DFT results

[r2SCAN+rVV10] Li₂NdZn₄ intermetallic (I4/mmm): B0 = 59 GPa